surface reaction CH₃C(CH)OH_ads → CH₃C(C)OH_ads + H_ads on single-crystal Ir(100); optB88-vdW//rev-vdW-DF2 (remark: the same calculation in rev-vdW-DF2 missed its lab check); activation energy from the adsorbed reactant 0.70 eV